Calculated properties

With PBEsol + transition-state theory with r2SCAN vibrations, we obtain for the Mo adatom on the Mo/Si-terminated (110) surface of C11b MoSi2 (bulk-truncated surface) (remark: the same calculation in r2SCAN missed its lab check on pure metals' adatoms; its lowest form is Mo on Si's site plus Si adatom; this ideal face wouldn't be stable in equilibrium; may not be converged with the cell's size) a log10 of the surface-layer thickness–diffusivity product for mass transport (δD, cm^3 s^-1), 100 °C, along [-110], at exact stoichiometry of -61.3, a log10 of the surface-layer thickness–diffusivity product for mass transport (δD, cm^3 s^-1), 300 °C, along [-110], at exact stoichiometry of -43.2 and a log10 of the surface-layer thickness–diffusivity product for mass transport (δD, cm^3 s^-1), 400 °C, along [-110], at exact stoichiometry of -38.2.